Compound	Space group	Case	Theory	Remark	Formation enthalpy [eV atom⁻¹]
Zn$_{4}$SnSe$_{2}$Te$_{3}$	R3m, rhombohedral	-	PET-MAD-S 1.6 (machine-learned potential)	doubtful: it relaxed to a cell whose proportions differ from the given one's by over 8%	-0.41
Ni$_{5}$Pt$_{2}$Fe$_{2}$Mn	P4/mmm, tetragonal	-	MACE-MPA-0 (machine-learned potential)	-	-0.06
Ag4TeSe5	I4/m	-	r2SCAN+D3(BJ)	doubtful: it includes the strain energy of another functional's geometry	-0.08
CaMg2CdTe3Se	P1	-	r²SCAN	-	-1.12
NiCo$_{2}$Fe$_{9}$	P4/mmm, tetragonal	-	LDA	-	0.04
Ga$_{5}$FeZr	P4/mmm, tetragonal	-	revTPSS	doubtful: it includes the strain energy of another functional's geometry	-0.45
Tl2SnH5F	I4mm	-	r²SCAN	-	-0.13
CoGe4	P3121	-	SevenNet-0 (machine-learned potential)	-	-0.08
RuZrSi	Imm2, orthorhombic	-	r²SCAN	-	-0.72
Al$_{5}$CuIrTa	P3m1, trigonal	-	PBEsol	-	-0.30
Sn$_{4}$Ir	P3$_{1}$21, trigonal	-	PBEsol	-	-0.25
Au$_{5}$Cr$_{2}$Si	Pbam, orthorhombic	-	LDA	not the ground state; doubtful: it includes the strain energy of another functional's geometry	0.20
Al$_{4}$AuCo$_{2}$	Imm2, orthorhombic	-	MACE-MPA-0 (machine-learned potential)	doubtful: it relaxed to a cell whose proportions differ from the given one's by over 8%	-0.27
Ag$_{5}$SbS$_{4}$	C2/m, monoclinic	-	PBEsol	-	-0.05
NiPd$_{2}$	I4/mmm, tetragonal	ferromagnetic	rVV10	-	0.01
ZnLa$_{3}$N	P4/mmm, tetragonal	-	SevenNet-0 (machine-learned potential)	-	-0.66
IrSnSSe$_{3}$	Pm, monoclinic	-	rev-vdW-DF2	-	-0.34
Zr$_{6}$C$_{3}$N$_{2}$	C2/m, monoclinic	-	MACE-MPA-0 (machine-learned potential)	-	-1.19
In$_{4}$CSeS	Imma, orthorhombic	-	PBEsol	-	0.24
Ni4CuAl3	P4/mmm	-	PET-OMat-S (machine-learned potential)	-	-0.52
Pt$_{2}$CoFe	Pmmm, orthorhombic	-	PBEsol	-	-0.14
Sc$_{3}$Se$_{2}$S	Immm, orthorhombic	-	MACE-MPA-0 (machine-learned potential)	-	-1.69
Ta2MoS4Te2	P3m1	-	HSE06+D3(BJ)	doubtful: it includes the strain energy of another functional's geometry	-0.91
BaScCuS3	Cmcm	-	PET-MAD-S 1.6 (machine-learned potential)	-	-1.94